Computed values

At the PBE+D3(BJ) level, monoclinic CdPTe3 [C2/m] (under biaxial strain of -3% in the (001) plane) shows a first-shell Cd bond distance (max.) of 2.976 Å and an ε_zz (z normal to the (001) plane) of 1.639 %.
At the DFT (PBE) level, monoclinic CdSiO3 [C2/m] (under biaxial strain of -3% in the (100) plane) shows a first-shell Cd bond distance (max.) of 2.905 Å and an ε_zz (z normal to the (100) plane) of 12.44 %.
At the DFT (PBE) level, orthorhombic CdYCsSe3 [Cmcm] (under biaxial strain of +2% in the (010) plane) shows a first-shell Cd bond distance (max.) of 2.711 Å and an ε_zz (z normal to the (010) plane) of -1.182 %.
At the DFT (PBEsol) level, monoclinic Cd13Fe [C2/m] (ε_[010] = +1.5%, uniaxial) shows a first-shell Cd bond distance (max.) of 3.605 Å and an average Poisson strain of -0.593 %.
At the DFT (PBEsol) level, MgCdZn2O4 [Amm2] (-1.6% uniaxial strain along [010]) shows a first-shell Cd bond distance (max.) of 2.223 Å and an average Poisson strain of 0.470 %.
According to PBE+D3(BJ), orthorhombic CdGeO2Br2 [Pmm2] has a first-shell Cd bond distance (max.) of 2.212 Å.
At the DFT (PBEsol) level, CdAs [Pbca] (-0.8% biaxial strain in the (001) plane) shows a first-shell Cd bond distance (max.) of 3.059 Å and an ε_zz (z normal to the (001) plane) of 0.747 %.
At the DFT (PBEsol) level, orthorhombic HgCdPBr [Pmm2] (under 8 GPa pressure) shows a first-shell Cd bond distance (max.) of 2.652 Å and a relative volume change of -17.24 %.
At the DFT (PBE) level, CdZn11 [Pmm2] (+1% biaxial strain in the (100) plane) (remark: doubtful) shows a first-shell Cd bond distance (max.) of 3.008 Å.
At the DFT (PBE) level, triclinic Cd2B2O5 [P-1] (under biaxial strain of +1% in the (010) plane) shows a first-shell Cd bond distance (max.) of 2.599 Å and an ε_zz (z normal to the (010) plane) of -1.112 %.
At the DFT (PBEsol) level, LiLaCdP2 [Pmmm] shows a first-shell Cd bond distance (max.) of 2.852 Å.